At the r²SCAN+rVV10 and PBEsol+U level, orthorhombic Fe₂RbTe₃ (Cmcm, orthorhombic) shows an ion-clamped dielectric constant of 11.3, an ionic part of the relative permittivity of 3.52, a refractive index n of 3.36, an optical birefringence of 0.875, a reflectance in the transparent region below the gap of 0.293 and an αel of 34.8 Å³ per formula unit.
According to hybrid DFT (HSE06), triclinic VAlO₃ (P1̄, triclinic) has an ion-clamped dielectric constant of 4.21, a refractive index n of 2.05, an optical birefringence of 0.130, a reflectance in the transparent region below the gap of 0.119 and an αel of 5.76 Å³ per formula unit.
According to DFT (r2SCAN), trigonal GaSiO₃ (P3̄1m, trigonal) has an ion-clamped dielectric constant of 3.30, an ionic part of the relative permittivity of 4.45, a refractive index n of 1.82, an optical birefringence of 0.068, a reflectance in the transparent region below the gap of 0.084 and an αel of 5.92 Å³ per formula unit.
At the r²SCAN and r²SCAN+rVV10 level, monoclinic AsSe₂ (C2, monoclinic) shows an ion-clamped dielectric constant of 10.1, an ionic part of the relative permittivity of 3.78, a refractive index n of 3.17, an optical birefringence of 0.911, a reflectance in the transparent region below the gap of 0.271 and an αel of 14.2 Å³ per formula unit.